Calculated properties

one-shot HSE06 on r2SCAN+rVV10 orbitals and geometries predicts that a vacuum-separated HfO2 (001) slab containing 6 cation layers and constructed from the monoclinic structure (space group P21/c) (1 × (2 N replacing 3 O) per surface in a 26 Å² cell) (remark: not checked against measurements; the k-mesh can miss a band edge) has an electron affinity (EA) based on the bulk conduction band edge, averaged over the top and bottom surfaces of 3.08 eV. r2SCAN+rVV10 predicts that rearranged NH2/NH-terminated amorphous Si3N4 after adsorption of 1.7 HF/nm² (lateral cell area of 1.16 nm²) (remark: a rebuilt layer, which a real surface needn't reach; from a provisional projection; one patch of a glass that a learned potential made) has a ⟨ICOHP⟩ of F–Si bonds, added F bound to 1 Si of -8.54 eV and a mean ICOBI per F–Si bond, added F with 1 Si neighbors of 0.62. r2SCAN with HSE06 band edges predicts that an As_i center in magnesium oxide (MgO) (dopant-favourable growth limit, μ_As − μ_As(elemental) = 0 eV) (remark: a lower state may be missing; not checked against measurements) has a formation energy (charge +2, Fermi level at VBM) of 4.84 eV, a formation energy (charge +1, Fermi level at VBM) of 8.03 eV, a formation energy (charge 0, Fermi level at VBM) of 12.06 eV, a formation energy (charge -1, Fermi level at VBM) of 15.98 eV and a formation energy (charge -2, Fermi level at VBM) of 22.20 eV. r²SCAN predicts that a Zn atom (bonded to 4 O; 3.56 Å from the defect) at an O vacancy holding two H (charge +2; as one H on metal and a hydroxyl; the missing O was bonded to 1 In, 1 Ga and 1 Zn; nearest metals Ga at 2.1 Å, Zn at 2.5 Å, In at 2.7 Å, Zn at 3.3 Å and Ga at 3.5 Å) in amorphous In-Ga-Zn oxide (In:Ga:Zn = 1:3:6) (remark: not checked against measurements; a learned potential made the glass; without the cell's charged background, about 0.2 eV higher per unit of positive charge; with the core hole its sign may differ) has a ΔE_B(Zn 1s, initial state) with respect to the pristine-film Zn average of 0.07 eV and a defect-induced initial-state shift in the Zn 1s binding energy of the same atom of 0.15 eV. RPBE//rev-vdW-DF2 predicts that ZnCl2 adsorbed on the Ru(0001) surface (remark: the same calculation in rev-vdW-DF2 missed its lab check; some starts fell apart, so it may be short-lived) has a ΔE_ads (negative for stable adsorption) of -0.80 eV and a formation energy relative to Zn(s), HCl(g) and H2(g) of -1.86 eV. scalar-relativistic CCSD(T) gives a single gas-phase pair of neutral Ga and Bi atoms (ΔE = E_pair − ΣE_atom, lowest electronic state identified) (remark: not checked against measurements; lacks spin-orbit coupling, which matters here) a V(r = 1.8 Å) of 5.048 eV, a V(r = 2 Å) of 1.206 eV, a V(r = 2.2 Å) of -0.361 eV and a V(r = 2.4 Å) of -1.136 eV. r2SCAN on r2SCAN+rVV10 geometries gives a surface Si atom (bonded to 3 O, and to C of the adsorbate; 1.4 Å below the adsorbate-free surface's top heavy atom) beside reacted MgCp2 (split into C5H5Mg (on O) and C5H5 (on Si)) on dried a-SiO2 slab with a free OH coverage of 1.4 nm⁻² and strained Si exposed at the surface (coverage = 0.69/nm2) (remark: one small patch, and a learned potential made the glass; the surface is metastable, as it has a lower form; other products may be lower) a Si Bader charge (ground state) of 3.12 e and a Q_Bader of Si (final state, incl. core-hole charge) of 2.96 e. r2SCAN-D4//ωB97X-D3(BJ) gives the gas-phase dissociative ionization e⁻ + Hf(NCO)2 → Hf(NCO)⁺ + NCO + 2 e⁻ (remark: not checked against measurements) an E_th (thermochemical, 0 K) of 11.99 eV. r2SCAN+rVV10 gives atomic Br adsorbed on clean Ge(100)-p(2×2) with buckled dimers (adsorbate loading of 0.78 per nm²) (remark: this method missed its lab check) a binding energy to the surface (negative if bound) of -3.03 eV and a binding energy relative to ½ Br2 (negative = more stable than ½ Br2) of -1.86 eV. r2SCAN+rVV10 predicts that a capacitor stack at 0 V (film: wurtzite AlN (0001), both electrodes: N-terminated MoN (0001)) (8 cation layers thick, NiAs-type MoN strained to match the film, abrupt interfaces, single domain) (remark: not checked against measurements; an electrode reconstructed) has an out-of-plane polarization P_z of the film's central structure, evaluated at zero field with the nonpolar layered hexagonal phase as the reference of 137.3 μC/cm², a D-field in the middle of the film of 139.1 μC/cm² and an out-of-plane strain ε_zz in the middle of the film (vs. bulk at the same in-plane lattice constants) of 0.2 %. r²SCAN predicts that the C_Si defect near the polar-face SiO2/4H-SiC interface (SiO2 on carbon-face (000-1) 4H-SiC, site in the SiC 3.8 Å away from interface 2, with 4 nearest-neighbour C) (remark: one site in one model; shallow levels aren't counted) has a stable charge state across the 4H-SiC band gap of 0.00 e. LAK on r2SCAN geometries gives an O atom (neighbours Ga at 1.87 Å (which has 4 O), Ga at 1.88 Å (3 O), In at 2.12 Å (5 O); 3.14 Å from the defect) at an O vacancy holding one H (charge 0; as H on metal; the missing O was bonded to 1 Ga and 2 Zn; nearest metals Ga at 1.8 Å, Zn at 1.9 Å, Zn at 2.1 Å, Zn at 2.8 Å and Zn at 3.8 Å) in reduced-density amorphous InGaZnO4 (ρ = 5.24 g cm⁻³) (remark: not checked against measurements; a learned potential made the glass; it may ionize in a larger cell; this form is never the stable one in HSE06) an A_iso(¹⁷O) of -42.6 MHz, a principal ¹⁷O hyperfine coupling constant of smallest magnitude of -37.6 MHz, an oxygen-17 principal hyperfine parameter A of intermediate magnitude of -37.8 MHz and a principal value of A(¹⁷O) with the largest magnitude of -52.4 MHz. rev-vdW-DF2//r2SCAN+rVV10 gives the etch step (*Si)2(*SiCl)SiCl + Cl2(g) → (*Si)2SiCl2 + *SiCl2 (Cl2 breaking the Si-Si dimer bond) on Si(100)-(2×1):Cl with one Cl on each dimer atom (lateral cell area of 1.18 nm²) (remark: not checked against measurements) an adsorption energy E_ads prior to reaction, with negative values for exothermic adsorption of -0.16 eV and a ΔE_rxn (separated reactants → product) of -1.43 eV. r2SCAN + defect scattering theory gives off-center substitutional Cl at the Pt site in Al3 Pt2 in P-3m1 (remark: not checked against measurements) an orientationally averaged specific residual resistivity (dilute limit) of 35.0 μΩ cm per at.%, a residual resistivity increase per at.% of defects along [100], dilute limit of 27.5 μΩ cm per at.% and a dilute-limit defect resistivity per at.% for current along c of 49.9 μΩ cm per at.%. optB88-vdW//rev-vdW-DF2 gives the reaction IrCp(CO)2(g) + 5/6 O3(g) → Ir(s) + 5/6 CpH(g) + 17/6 CO(g) + 5/6 O2(g) (remark: this method missed its lab check, putting depositions too far uphill) a ZPE-uncorrected reaction energy (electronic energies only) of -0.81 eV, a Gibbs free energy of reaction at 200 °C and 1 bar partial pressure of each gas of -2.87 eV, a Gibbs free energy of reaction at 300 °C and 1 bar partial pressure of each gas of -3.26 eV and a Gibbs free energy of reaction at 400 °C and 1 bar partial pressure of each gas of -3.65 eV. HSE06 gives interstitial H in amorphous Ga-Zn oxide (Ga:Zn = 1:5) (150-atom sample no. 6) (remark: a learned potential made the glass; not checked against measurements; the RPA puts such levels lower in energy; corrected for the glass's own relaxation) a depth of the (+1/-1) level below the conduction band edge with each charge state at its most stable site and only the hydride counted at -1 of -0.81 eV and an energy of the conduction band minimum relative to the (+1/-1) transition level, between each charge state's most favourable site of -0.71 eV. RPBE ΔSCF on r2SCAN+rVV10 geometries gives a surface Cu atom (bonded to 9 Cu, and to S of the adsorbate; level with the adsorbate-free surface's top heavy atom) beside intact adsorbed SO2 on bare Cu(111) (coverage 1.14 per nm²) a Cu 2p3/2 binding energy (referenced to the Fermi level, calibrated to one measured line) of 932.99 eV and a Cu 2p3/2 chemical shift referenced to the substrate's own Cu 2p3/2 line of 0.18 eV. transition-state theory on optB88-vdW//r2SCAN+rVV10 predicts that WF6 adsorbed on a full inhibitor layer of butanethiol (bound by BuSH → C4H9S* + ½ H2; 5.6 per nm²), less one molecule per cell, on pristine TiN(100) (in-plane cell area 1.78 nm², pressure of the gas 10 Pa) (remark: not checked against measurements; it binds more strongly between the inhibitors; the reference layer relaxed to a lower form; with estimated vibrations) has a log10 of the equilibrium fractional coverage by the intact molecule at 400 °C, ignoring reactions of -7.4. ωB97X-D3(BJ) gives the transition state for the abstraction channel leading to SiHCl2 + CH4 in the gas-phase reaction of SiH2Cl2 with CH3 (along the doublet reaction coordinate) a magnitude of the imaginary wavenumber of 1011 cm-1, a Hirshfeld charge of the first reactant fragment of -0.02 e and an integrated spin density on the atoms of reactant 1 of 0.34. r2SCAN on r2SCAN+rVV10 geometries predicts that GaN(0001), with H on three in four of the top Ga atoms (remark: the slab has an unscreened polarization field) has an out-of-plane electronic dielectric constant at the center of a thin slab of 5.5. PBEsol ΔSCF on r2SCAN+rVV10 geometries gives a surface Mo atom (bonded to 10 Mo, and to Cl of the adsorbate; level with the adsorbate-free surface's top heavy atom; one of 6 alike) beside reacted SiHCl3 (split into SiH (on Mo) and 3 × Cl (on Mo)) on bare Mo(110) (coverage 0.89 per nm²) (remark: its lab check passed, but had no case like this; other products may be lower) a Mo 3d5/2 binding energy (referenced to the Fermi level, calibrated to one measured line) of 227.71 eV and a Mo 3d5/2 chemical shift referenced to the substrate's own Mo 3d5/2 line of -0.18 eV. PBE0-D3(BJ)//ωB97X-D3(BJ) gives the gas-phase dissociative ionization e⁻ + Ti(NH2) → Ti + NH2⁺ + 2 e⁻ (remark: not checked against measurements; a ground state's spin is unsure) an E_th (thermochemical, 0 K) of 14.73 eV. r²SCAN predicts that a Ga atom (bonded to 4 O; 3.06 Å from the defect) at interstitial H (charge -1; as H on metal; nearest metals Ga at 1.6 Å, Zn at 2.1 Å, Ga at 2.7 Å, Ga at 3.1 Å and Ga at 3.2 Å) in amorphous InGaZnO_x (In/Ga/Zn molar ratio 1/2/1) (remark: not checked against measurements; a learned potential made the glass; usually not the lowest form at this charge; includes a lasting rearrangement of the glass; without the cell's charged background, about 0.2 eV higher per unit of positive charge; with the core hole its sign may differ) has a ΔE_B(Ga 1s, initial state) with respect to the pristine-film Ga average of 0.11 eV and a defect-induced initial-state shift in the Ga 1s binding energy of the same atom of 0.20 eV. scalar-relativistic r2SCAN gives an isolated pair of neutral V and Te atoms (lowest electronic state found, spin-unrestricted) a number of spin-up minus spin-down electrons with the atoms 0.35 Å apart of 1, a number of spin-up minus spin-down electrons with the atoms 0.4 Å apart of 1, a number of spin-up minus spin-down electrons with the atoms 0.45 Å apart of 1, a number of spin-up minus spin-down electrons with the atoms 0.5 Å apart of 1, a number of spin-up minus spin-down electrons with the atoms 0.6 Å apart of 1 and a number of spin-up minus spin-down electrons with the atoms 0.7 Å apart of 1. r²SCAN predicts that alumina (Al2O3) in R-3c (corundum crystal structure, unconfined compression parallel to [0001], other σ_ij = 0) (remark: past the first instability in r2SCAN) has a change in volume when compressed to 24% strain of -12.7 %, a change in volume when compressed to 26% strain of -13.6 %, a change in volume when compressed to 28% strain of -14.5 % and a change in volume when compressed to 30% strain of -15.6 %. RPBE//rev-vdW-DF2 predicts that loss of one H atom from adsorbed AlHCl to the surface, forming AlCl* and H*, on Al-terminated Al3Ti(110) has an intrinsic activation energy of the surface step, from the adsorbed reactant of 0.35 eV. ωB97M-V//r2SCAN+rVV10 gives the reaction C6H11* + H2O → C6H12O + H* at a full inhibitor layer of 3-hexyne (bound by hexyne + H* → C6H11*; 3.0 per nm²) on hydroxylated ZrO2(-111) in the monoclinic phase, with 4.5 bridging OH/nm² (lateral cell area: 1.33 nm²) (remark: r2SCAN+rVV10 missed its lab check on layers' densities and losses) an adsorbed-product state energy with respect to the isolated reactants of -0.24 eV, an energy of the separated products relative to the separated reactants of 0.68 eV and a byproduct desorption energy, E_des of 0.92 eV. r²SCAN gives an extra Ru atom in amorphous HfAl2O5 (charge +2, mean over cells) (remark: not checked against measurements; a learned potential made the glass; an electronic state is unsure) a migration barrier over 10 Å from the lowest-energy site of 3.46 eV. PBEsol on r2SCAN geometries predicts that an O vacancy (4.2 Å into the amorphous HfO2 from the electrode's outer plane; nearest its centre are O at 2.0 Å, Hf at 2.1 Å and O at 2.2 Å) in a stack of TiN(001)/a-HfO2/TiN(001) stack with 5.2 extra O atoms per nm² (remark: atoms' shifts narrowly missed their lab check; one small model of the interface; the stack has a lower, rebuilt form; includes a wider rearrangement of the stack) has a defect-induced initial-state O 1s binding-energy shift averaged over 2 atoms 2.9 Å from the defect center of 0.13 eV, a defect-induced O 1s BE shift without final-state effects (one atom 3.0 Å from the defect center, lower signed value of the 2 site types there) of -0.25 eV, an initial-state ΔBE(O 1s) due to the defect (single atom, higher ΔBE of 2 site types 3.0 Å from defect center) of 0.18 eV, an initial-state Hf 4f BE with the defect minus that without it, for one atom 3.3 Å from the defect center of -0.01 eV, an initial-state O 1s BE with the defect minus that without it, for one atom 3.4 Å from the defect center of 0.65 eV and an initial-state Hf 4f BE with the defect minus that without it, for one atom 3.5 Å from the defect center of 0.16 eV. scalar-relativistic MP2 gives a single gas-phase pair of neutral Nb and Sb atoms (lowest-lying state found, classical elastic scattering, repulsive part of the interaction, vs. relative kinetic energy) (remark: not checked against measurements; less sure, as one determinant describes the pair poorly) a momentum-transfer cross section at 100 eV of 5.45 Å², a momentum-transfer cross section at 300 eV of 3.40 Å², a momentum-transfer cross section at 1000 eV of 1.88 Å² and a momentum-transfer cross section at 3000 eV of 1.02 Å². DLPNO-CCSD(T)/CBS//B3LYP-D4 plus ωB97M-V/SMD solvation predicts that water-induced Si–Si bond scission in the Si(SiH3)2(OH)-SiH3 cluster model of silicon in aqueous solution (1 further explicit water, in pure water, direct path with no adduct) (remark: this method missed its lab check) has a ΔG of the reactant complex vs. separated reactants (25 °C) of 14.4 kJ mol⁻¹, a Gibbs energy of the transition state relative to the separated reactants (Si-O forms, Si-Si breaks and H transfer, 25 °C) of 145.7 kJ/mol and a ΔG(separated reactants → product complex) at 25 °C of -63.1 kJ mol⁻¹. r2SCAN ΔSCF on HSE06 geometries predicts that a Zn atom (bonded to 4 O at 1.93 to 2.09 Å; 2.1 Å from the defect's centre; 6.8 Å into the amorphous InGaZnO4 from the interface) at an O vacancy (charge +2; 6.4 Å into the amorphous InGaZnO4 from the interface) in a stack of bilayer of a-Al2O3 on top of a-InGaZnO4 (remark: atoms' shifts narrowly missed their lab check; one small model of the interface; includes a wider rearrangement of the stack; atoms move off their sites; the defect has rebonded away from its first site) has a core-level shift (CLS) of Zn 2p from its mean binding energy inside the pristine (defect-free) amorphous InGaZnO4 of 0.41 eV.